Computed values

formula & method & remark & result \\
\hline
CuAu (101) in contact with β-gallia-structured gallium oxide (100) & r2SCAN+rVV10 & this method failed a lab check: a work of adhesion's change between two substrates & work of separation 0.79 J/m²; work of adhesion (at most twice the metal's surface energy) 0.79 J/m²; contact angle 116 degrees \\
P$\bar{4}$m2 AlInP$_2$ (100) [zincblende (110)] on a Fm$\bar{3}$m xenon (100) substrate & r2SCAN+rVV10 & - & work of separation 0.14 J/m²; shortest distance across 3.58 Å; interface dipole 0.39 eV \\
P4$_1$2$_1$2 silica (101) on a monolayer hafnium diselenide substrate, which rearranged & r2SCAN+rVV10 & an idealized interface; this method failed its lab check & inverse interface capacitance with frozen ions 2.4 m²/F; added equivalent oxide thickness with frozen ions 0.8 Å \\
molybdenum electrode on a-HfSiO$_4$ & r2SCAN with HSE06 band edges & a learned potential made the glass; doubtful & hole barrier 4.746 eV \\